- Rh8 Sn1(001) surface in No. 139, 7.7 Å film: r2SCAN+D3(BJ) density of states N(E) averaged over approximately EF ± 0.2 eV 1.656 states/eV per atom